DFT results

orthorhombic Si2CN4(100)/hexagonal Co(10-11) stack, which rearranged by r²SCAN+rVV10 (remark: an idealized interface; this method failed its lab check) → inverse areal capacitance of the interface with ions free to relax -1.7 m²/F, interface contribution to EOT (relaxed ions) -0.6 Å
F-43m BN(110) on monolayer SnS2 by r²SCAN+rVV10 (remark: an idealized interface; this method failed its lab check) → inverse areal capacitance of the interface with ions free to relax 10.8 m²/F, interface contribution to EOT (relaxed ions) 3.7 Å
orthorhombic SrHfO3(001)/cubic Ta(110) stack by r²SCAN+rVV10 (remark: an idealized interface; this method failed its lab check) → inverse areal capacitance of the interface with ions free to relax -0.5 m²/F, interface contribution to EOT (relaxed ions) -0.2 Å
monoclinic HfZrO4(10-2)/cubic CoSi2(110) stack by r²SCAN+rVV10 (remark: an idealized interface; this method failed its lab check) → inverse areal capacitance of the interface with ions free to relax 0.7 m²/F, interface contribution to EOT (relaxed ions) 0.3 Å
Pnma SrZrO3(101) on P63/mmc Ru(10-10) by r²SCAN+rVV10 (remark: it rests on a soft mode; an idealized interface; this method failed its lab check) → inverse areal capacitance of the interface with ions free to relax 0.0 m²/F, interface contribution to EOT (relaxed ions) 0.0 Å
rhombohedral YOF(0001)/1L-GaSe stack by r²SCAN+rVV10 (remark: an idealized interface; this method failed its lab check) → inverse areal capacitance of the interface with ions free to relax 6.1 m²/F, interface contribution to EOT (relaxed ions) 2.1 Å
HfO2(100) [Pca21]/tetragonal MoO2(001) stack by r²SCAN+rVV10 (remark: an idealized interface; this method failed its lab check) → inverse areal capacitance of the interface with ions free to relax 1.9 m²/F, interface contribution to EOT (relaxed ions) 0.6 Å
orthorhombic AlGaN2(010)/cubic TaN(100) stack by r²SCAN+rVV10 (remark: an idealized interface; this method failed its lab check) → inverse areal capacitance of the interface with ions free to relax -0.5 m²/F, interface contribution to EOT (relaxed ions) -0.2 Å
cubic ZrO2(110) (distorted by relaxation)/cubic Nb(110) stack by r²SCAN+rVV10 (remark: it rests on a soft mode; an idealized interface; this method failed its lab check) → inverse areal capacitance of the interface with ions free to relax 0.4 m²/F, interface contribution to EOT (relaxed ions) 0.1 Å
tetragonal LaOBr(001)/hexagonal Co(10-10) stack by r²SCAN+rVV10 (remark: an idealized interface; this method failed its lab check) → inverse areal capacitance of the interface with ions free to relax 0.5 m²/F, interface contribution to EOT (relaxed ions) 0.2 Å
cubic MgAl2O4(110)/cubic NiAl(110) stack by r²SCAN+rVV10 (remark: an idealized interface; this method failed its lab check) → inverse areal capacitance of the interface with ions free to relax 1.2 m²/F, interface contribution to EOT (relaxed ions) 0.4 Å
SiO2(101) [P41212]/tetragonal TiAl(101) stack by r²SCAN+rVV10 (remark: an idealized interface; this method failed its lab check) → inverse areal capacitance of the interface with ions free to relax -2.3 m²/F, interface contribution to EOT (relaxed ions) -0.8 Å
Pca21 HfO2(100) on Im-3m Ta(100) by r²SCAN+rVV10 (remark: an idealized interface; this method failed its lab check) → inverse areal capacitance of the interface with ions free to relax -0.3 m²/F, interface contribution to EOT (relaxed ions) -0.1 Å
P4/nmm LaOF(001) on Fm-3m Pt(100) by r²SCAN+rVV10 (remark: an idealized interface; this method failed its lab check) → inverse areal capacitance of the interface with ions free to relax 0.2 m²/F, interface contribution to EOT (relaxed ions) 0.1 Å
hexagonal BN(0001)/cubic NiSi2(111) stack by r²SCAN+rVV10 (remark: an idealized interface; this method failed its lab check) → inverse areal capacitance of the interface with ions free to relax 3.3 m²/F, interface contribution to EOT (relaxed ions) 1.1 Å
Pnma SrHfO3(010) on P-6m2 WN(10-12) by r²SCAN+rVV10 (remark: an idealized interface; this method failed its lab check) → inverse areal capacitance of the interface with ions free to relax -0.8 m²/F, interface contribution to EOT (relaxed ions) -0.3 Å
cubic BaF2(111)/cubic CoSi2(111) stack by r²SCAN+rVV10 (remark: an idealized interface; this method failed its lab check) → inverse areal capacitance of the interface with ions free to relax 0.0 m²/F, interface contribution to EOT (relaxed ions) 0.0 Å
tetragonal HfSiO4(101)/cubic Mo(110) stack by r²SCAN+rVV10 (remark: an idealized interface; this method failed its lab check) → inverse areal capacitance of the interface with ions free to relax -0.2 m²/F, interface contribution to EOT (relaxed ions) -0.1 Å
Cm ScAl3N4(010) on monolayer MoS2 by r²SCAN+rVV10 (remark: an idealized interface; this method failed its lab check) → inverse areal capacitance of the interface with ions free to relax 3.6 m²/F, interface contribution to EOT (relaxed ions) 1.2 Å
cubic ZrO2(110)/cubic Mo(110) stack by r²SCAN+rVV10 (remark: it rests on a soft mode; an idealized interface; this method failed its lab check) → inverse areal capacitance of the interface with ions free to relax -1.0 m²/F, interface contribution to EOT (relaxed ions) -0.3 Å
cubic HfO2(111) (distorted by relaxation)/hexagonal Co(0001) stack by r²SCAN+rVV10 (remark: it rests on a soft mode; an idealized interface; this method failed its lab check) → inverse areal capacitance of the interface with ions free to relax 0.4 m²/F, interface contribution to EOT (relaxed ions) 0.1 Å
P3121 GeO2(10-10) on Im-3m Ta(110) by r²SCAN+rVV10 (remark: an idealized interface; this method failed its lab check) → inverse areal capacitance of the interface with ions free to relax -1.8 m²/F, interface contribution to EOT (relaxed ions) -0.6 Å
SiO2/Ge0.25Si0.75(001) stack by r²SCAN+rVV10 (remark: an idealized interface; not checked against measurements) → inverse areal capacitance of the interface with ions free to relax 2.8 m²/F, interface contribution to EOT (relaxed ions) 1.0 Å
orthorhombic AlGaN2(100)/cubic Cu(110) stack by r²SCAN+rVV10 (remark: an idealized interface; this method failed its lab check) → inverse areal capacitance of the interface with ions free to relax -1.5 m²/F, interface contribution to EOT (relaxed ions) -0.5 Å
monoclinic Ta2O5(100)/1L-WS2 stack by r²SCAN+rVV10 (remark: an idealized interface; this method failed its lab check) → inverse areal capacitance of the interface with ions free to relax 9.0 m²/F, interface contribution to EOT (relaxed ions) 3.1 Å
monoclinic Al2O3(100)/cubic Pt(100) stack by r²SCAN+rVV10 (remark: an idealized interface; this method failed its lab check) → inverse areal capacitance of the interface with ions free to relax -2.2 m²/F, interface contribution to EOT (relaxed ions) -0.8 Å
cubic BaF2(111)/cubic Nb(110) stack by r²SCAN+rVV10 (remark: an idealized interface; this method failed its lab check) → inverse areal capacitance of the interface with ions free to relax -1.4 m²/F, interface contribution to EOT (relaxed ions) -0.5 Å
tetragonal ZrO2(101)/1L-HfS2 stack by r²SCAN+rVV10 (remark: it rests on a soft mode; an idealized interface; this method failed its lab check) → inverse areal capacitance of the interface with ions free to relax 5.2 m²/F, interface contribution to EOT (relaxed ions) 1.8 Å
trigonal Si3N4(10-10)/orthorhombic SrRuO3(100) stack by r²SCAN+rVV10 (remark: an idealized interface; this method failed its lab check) → inverse areal capacitance of the interface with ions free to relax -1.0 m²/F, interface contribution to EOT (relaxed ions) -0.3 Å
F-43m BN(110) on Fm-3m Ni(110) by r²SCAN+rVV10 (remark: an idealized interface; this method failed its lab check) → inverse areal capacitance of the interface with ions free to relax -2.5 m²/F, interface contribution to EOT (relaxed ions) -0.9 Å
R-3c AlF3(10-14) on Pm-3m FeCo(110) by r²SCAN+rVV10 (remark: an idealized interface; this method failed its lab check) → inverse areal capacitance of the interface with ions free to relax -4.9 m²/F, interface contribution to EOT (relaxed ions) -1.7 Å
orthorhombic LaScO3(100)/W(110) [Im-3m] stack by r²SCAN+rVV10 (remark: an idealized interface; this method failed its lab check) → inverse areal capacitance of the interface with ions free to relax -0.4 m²/F, interface contribution to EOT (relaxed ions) -0.1 Å